| Compound | Space group | System | Theory | Remark | Surface energy [J/m²] | expt. |
|---|---|---|---|---|---|---|
| LiCaLaWO6 | Pc | (10-1) surface | r²SCAN | - | 0.93 | - |
| (112) Mn₂YB₂C surface | I4/mmm | - | r²SCAN | - | 1.54 | - |
| (31-1)-oriented Ti<sub>2</sub>V<sub>2</sub>C<sub>3</sub> surface | C2/m | - | r²SCAN | - | 2.13 | - |
| (21-30)-oriented Ti<sub>2</sub>W surface | P-3m1 | - | r²SCAN | - | 2.36 | - |
| (010)-oriented Sr<sub>4</sub>GeTe<sub>2</sub> surface | Cc | - | r2SCAN+rVV10 | - | 0.71 | - |
| (102)-oriented Sr<sub>5</sub>Ge<sub>3</sub> surface | P4/ncc | - | r²SCAN | - | 0.66 | - |
| BiInO3 | Pna21 | (110) surface | r²SCAN | - | 0.85 | - |
| (411)-oriented Y<sub>4</sub>Rh<sub>3</sub> surface | I-43d | - | r²SCAN | - | 1.28 | - |
| (01-12)-oriented rhombohedral CaUO<sub>4</sub> surface | - | - | r2SCAN+rVV10 | - | 0.92 | - |
| (10-11)-oriented Cr<sub>2</sub>AlC MAX phase surface | - | non-spin-polarized | GGA-PBEsol | - | 2.52 | - |
| Ru8Al4Ge3Si3 | P4mm | (001) surface | r²SCAN | - | 1.40 | - |
| (111)-oriented La<sub>2</sub>O<sub>3</sub> surface | Pbcn | - | r²SCAN | - | 0.96 | - |
| (101)-oriented Hg<sub>2</sub>SnSe<sub>4</sub> surface | I-4 | - | r2SCAN+rVV10 | may be polar | 0.48 | - |
| (10-12)-oriented 4H-SiC surface | - | - | r²SCAN | may be polar | 3.65 | SiC (phase not stated): mean surface energy = 2.8 J/m² (ceramic) |
| (103)-oriented Ag<sub>4</sub>Ga<sub>3</sub>AlTe<sub>8</sub> surface | P-4 | - | r2SCAN+rVV10 | - | 0.52 | - |
| (112)-oriented AgZn<sub>2</sub>AlO<sub>4</sub> surface | I-42m | - | r²SCAN | - | 1.19 | - |
| (210)-oriented ordered Cd<sub>0.25</sub>Zn<sub>0.75</sub>O surface | Pmn2<sub>1</sub> | - | r2SCAN+rVV10 | - | 1.20 | - |
| (10-10)-oriented FeCoP surface | P-62m | - | r²SCAN | - | 2.19 | - |
| (110)-oriented ordered Sr<sub>0.5</sub>Ca<sub>0.5</sub>O<sub>2</sub> surface | P4/mmm | - | r²SCAN | perhaps lowered by a distortion | 0.58 | - |
| Sr3MgHfN4 | Pnna | (001) surface | r2SCAN+rVV10 | - | 1.01 | - |
| (11-20)-oriented Ti<sub>4</sub>Fe<sub>3</sub>Co surface | R-3m | - | r²SCAN | - | 2.35 | - |
| (001)-oriented BaZrN<sub>2</sub> surface | P4/nmm | - | r²SCAN | - | 0.60 | - |
| (10-11)-oriented C14 W<sub>2</sub>Co<sub>3</sub>Si surface | - | - | r²SCAN | - | 3.04 | - |
| (302)-oriented RuTeS surface | P2<sub>1</sub>3 | - | r2SCAN+rVV10 | may be polar | 1.51 | - |